According to r²SCAN, wurtzite GaN in P63mc (+1% biaxial strain in the (0001) plane) has an energy relative to the unstrained cell of 3.234 meV/atom and a mean in-plane stress, positive in tension of 4.446 GPa.